First-principles data

Task: estimate the DFT-r2SCAN result for Na migration by the vacancy mechanism in OsAl (space group Pm-3m) (on Al's site, paired with a vacancy of Al).
Answer: Q_B(Na, TS) from Bader charge analysis 0.71 e, local magnetic moment on Na in the transition state 0 μ_B, saddle-point relaxation volume 8.3 Å^3, shortest Na–Al separation in the transition-state geometry 2.42 Å and shortest Na–Os separation in the transition-state geometry 2.66 Å